Calculations on Mn substituting for Cd in wurtzite CdTe [P63mc] (1 in 18) with HSE06 hybrid DFT (remark: doubtful: it includes the strain energy of another functional's geometry) yield an energy of substitution of -0.24 eV.

Calculations on a Sr-on-Pb substitution (Sr_Pb) (site 3 of 3) in trigonal Pb3HfZr2O9 (lead hafnium zirconium oxide) [P3m1] (1 in 9) with HSE06 hybrid DFT yield an energy of substitution of -4.18 eV.

Calculations on a W-on-Si substitution (W_Si) in akimotoite (MgSiO3) [R-3] (1 in 8) with LAK (remark: doubtful: it includes the strain energy of another functional's geometry) yield an energy of substitution of 4.66 eV.

With r²SCAN+D3(BJ)-ATM+SOC, we obtain for an Au-on-Zn substitution (Au_Zn) (next to 4 Ca and 4 Sr) in tetragonal intermetallic SrCa3Zn2 [P4mm] (1 in 8) an energy of substitution of -1.23 eV.

Calculations on Sn substituting for Al in Rh3CuAl2 [P4/mmm] (1 in 8) with r²SCAN+SOC (remark: doubtful: it includes the strain energy of another functional's geometry) yield an energy of substitution of 1.59 eV.

Calculations on a Bi-on-Si substitution (Bi_Si) (next to 1 Ge, 4 Si and 5 W) in orthorhombic W3GeSi5 [Fmm2] (1 in 15) with DFT (PBEsol) yield an energy of substitution of 4.21 eV.

Calculations on a Pb-on-Ba substitution (Pb_Ba) (11-fold site) in triclinic Ba2PN3 [P-1] (1 in 12) with r²SCAN+rVV10 yield an energy of substitution of 3.05 eV.

Calculations on Ce substituting for Nb in NbS [P3m1] (1 in 18) with HSE06 hybrid DFT yield an energy of substitution of -0.55 eV.

Calculations on a Sb-on-Bi substitution (Sb_Bi) in hexagonal intermetallic LiBaBi [P63/mmc] (1 in 8) with DFT (PBEsol) yield an energy of substitution of -0.27 eV.

With rev-vdW-DF2, we obtain for a Sn-on-Sb substitution (Sn_Sb) (site 2 of 2) in trigonal Ga2PSb [P3m1] (1 in 8) (remark: doubtful: it includes the strain energy of another functional's geometry) an energy of substitution of 0.42 eV.

Calculations on Sb substituting for As in Ca2ZnNAs [P4/mmm] (1 in 6) with r²SCAN+SOC yield an energy of substitution of 0.44 eV.

With DFT (PBEsol), we obtain for a Bi-on-Ni substitution (Bi_Ni) in rhombohedral HNiOF [R3m] (1 in 7) an energy of substitution of 0.33 eV.

With r²SCAN+D3(BJ)-ATM, we obtain for O substituting for N (next to 3 Hf, 1 Sc and 2 Zr) in ScHf2ZrN4 [P2/m] (1 in 16) an energy of substitution of -1.29 eV.

Calculations on Zn substituting for Fe in Ta4FeP [P4/mcc] (1 in 4) with DFT (PBEsol) yield an energy of substitution of 0.66 eV.

With PET-OMat-S (machine-learned potential), we obtain for Zr substituting for Al in Al2O3 [Pbcn] (1 in 16) (remark: doubtful: the cell isn't fully relaxed) an energy of substitution of 0.97 eV.

Calculations on a Pd-on-Ru substitution (Pd_Ru) in tetragonal intermetallic RuIrCo [I4mm] (1 in 9) with PET-OMat-S (machine-learned potential) yield an energy of substitution of 0.21 eV.

Calculations on In substituting for Ge (4-fold site) in Sr2ScIr4Ge3 [P-4m2] (1 in 12) with PET-OMat-S (machine-learned potential) yield an energy of substitution of 0.13 eV.

Calculations on an Al-on-Fe substitution (Al_Fe) (15-fold site) in xifengite (Fe5Si3) (1 in 20) with r2SCAN meta-GGA yield an energy of substitution of 0.26 eV.

With r²SCAN+SOC, we obtain for a Zr-on-Ca substitution (Zr_Ca) in orthorhombic intermetallic CaYAu2Ga4 [Amm2] (1 in 4) (remark: doubtful: it includes the strain energy of another functional's geometry) an energy of substitution of 0.72 eV.

Calculations on an In-on-Zn substitution (In_Zn) in tetragonal intermetallic MnNi6Zn [P4/mmm] (1 in 4) with SevenNet-l3i5 (machine-learned potential) yield an energy of substitution of 0.25 eV.

With WC, we obtain for Sn substituting for Ge in PdNiGe [P4/nmm] (1 in 8) (remark: doubtful: it includes the strain energy of another functional's geometry) an energy of substitution of 0.66 eV.

Calculations on a P-on-Se substitution (P_Se) (site 2 of 5) in trigonal Sn4S3Se5 [P3m1] (1 in 15) with SevenNet-l3i5+D3(BJ) (machine-learned potential) yield an energy of substitution of 1.32 eV.

With HSE06 hybrid DFT, we obtain for a Ga-on-Ge substitution (Ga_Ge) in hexagonal Mn2Ge (manganese germanide) [P63/mmc] (1 in 12) (remark: doubtful: it includes the strain energy of another functional's geometry) an energy of substitution of -0.26 eV.

Calculations on As substituting for Ag in AgAlS2 [P3m1] (1 in 9) with r²SCAN+rVV10 (remark: doubtful: it includes the strain energy of another functional's geometry) yield an energy of substitution of 1.71 eV.

Calculations on a C-on-N substitution (C_N) in perovskite LaZrNO2 (1 in 8) with r2SCAN meta-GGA yield an energy of substitution of 4.18 eV.

Calculations on In substituting for Mg in MgZrRh [P4/nmm] (1 in 18) with r²SCAN+SOC (remark: doubtful: it includes the strain energy of another functional's geometry) yield an energy of substitution of -0.22 eV.

With SOGGA, we obtain for a Pt-on-Au substitution (Pt_Au) (site 1 of 2) in rhombohedral intermetallic Ba8RhAu4 [R-3m] (1 in 8) (remark: doubtful: it includes the strain energy of another functional's geometry) an energy of substitution of 0.20 eV.

With r²SCAN+D3(BJ)-ATM, we obtain for a Sr-on-La substitution (Sr_La) in orthorhombic La2Pt3GaSi4 (lanthanum platinum gallium silicide) [C222] (1 in 6) (remark: doubtful: it includes the strain energy of another functional's geometry) an energy of substitution of 1.15 eV.

With vdW-DF-cx, we obtain for a Na-on-Ca substitution (Na_Ca) in orthorhombic intermetallic Sr2CaAu [Cmcm] (1 in 6) an energy of substitution of 0.34 eV.

With SevenNet-0 (machine-learned potential), we obtain for Br substituting for F in a sheet of CuF3 (1 in 24) an energy of substitution of 1.07 eV.

Calculations on a S-on-Se substitution (S_Se) in zincblende HgSe (1 in 27) with r2SCAN meta-GGA yield an energy of substitution of 0.08 eV.

With r2SCAN meta-GGA, we obtain for a Cr-on-Fe substitution (Cr_Fe) in tetragonal FeGe2 (iron germanide) [I4/mcm] (1 in 8) (remark: doubtful) an energy of substitution of 0.12 eV.